bare Ru(0001), reaction Ir(acac)3 → C15H20IrO6* + H* (by C-H scission; Ir(acac)3 = tris(acetylacetonato)iridium), 1.57 nm² cell | optB88-vdW//r2SCAN+rVV10 (remark: r2SCAN+rVV10 missed its lab check on barriers) | ΔETS (vs. separated reactants): -2.30 eV
W(110) (clean surface), reaction [C8H17S]* + HfCp(NMe2)3 → NMe2* + [C8H17S]Hf(C5H5)(NMe2)2 (HfCp(NMe2)3 = (cyclopentadienyl)tris(dimethylamido)hafnium) at a full inhibitor layer of 1-octanethiol (bound by OctSH → C8H17S* + ½ H2; 6.1 per nm²), less one molecule per cell,, 1.48 nm² cell | r2SCAN+rVV10 (remark: not checked against measurements; an inhibitor lifts off the surface, over an unknown barrier; from a constrained structure, not a true saddle) | ΔETS (vs. separated reactants): 5.99 eV | reaction barrier from the adsorbed state: 6.59 eV
bare amorphous HfO2 surface, reaction Hf(NMe2)4 → Hf(NMe2)3* + NMe2* (Hf(NMe2)4 = tetrakis(dimethylamido)hafnium) at a full inhibitor layer of butanethiol (bound by BuSH → C4H9S* + H*; 0.8 per nm²), 1.19 nm² cell | optB88-vdW//r2SCAN+rVV10 (remark: not checked against measurements; an unconfirmed saddle; one patch of a glass that a learned potential made) | ΔETS (vs. separated reactants): -1.97 eV | reaction barrier from the adsorbed state: 1.12 eV | ΔETS, inhibited minus uninhibited surface, each at its best site: 1.37 eV
TiN (100), bare, reaction MoCl5 → MoCl4* + Cl* at a full inhibitor layer of iodoethane (bound by EtI → C2H5* + I*; 1.7 per nm²), less one molecule per cell,, 1.78 nm² cell | r2SCAN+rVV10 (remark: not checked against measurements; an unconfirmed saddle; its electronic state is in doubt; the inhibitors move aside, over an unknown barrier) | ΔETS (vs. separated reactants): -5.14 eV | reaction barrier from the adsorbed state: 1.07 eV | ΔETS, inhibited minus uninhibited surface, each at its best site: 0.49 eV
Cu(111) (clean surface), reaction Ru(EtCp)2 → Ru(EtCp)* + EtCp* (Ru(EtCp)2 = bis(ethylcyclopentadienyl)ruthenium) at a full inhibitor layer of 1,3-diisopropylimidazol-2-ylidene (bound by IiPr → IiPr*; 1.3 per nm²), 1.48 nm² cell | optB88-vdW//r2SCAN+rVV10 (remark: not checked against measurements) | ΔETS (vs. separated reactants): 2.11 eV | reaction barrier from the adsorbed state: 3.09 eV | ΔE_rxn (separated reactants → adsorbed products): 1.69 eV